Crystal; Space group; Method; Remark; Energy of mixing from Na2AcYS4 and Na2AcYTe4 in the P2/m structure [meV/atom]
Na2AcYTe2S2; P2/m; HSE06; doubtful: it includes the strain energy of another functional's geometry; 75.04
Na2AcYTeS3; Pm; rVV10; doubtful: it includes the strain energy of another functional's geometry; 6.843